DFT results

C₄MnNS₅ in C2/c, no. 15 / rVV10 / volume per atom 22.0 Å³/atom
Co5Mo3 in P4/mmm / MS-B86bl (remark: not the ground state; doubtful) / near-Fermi-level density of states (DOS, window half-width ≈ 0.2 eV) 0.591 states/eV per atom